DFT results

[PET-OMAD-S (machine-learned potential)] Ga4NPAs2 in I-4, +1% (001) biaxial strain: volume = 18.8 A^3/atom
[r2SCAN] AgTlS in Pnma: volume = 24.3 A^3/atom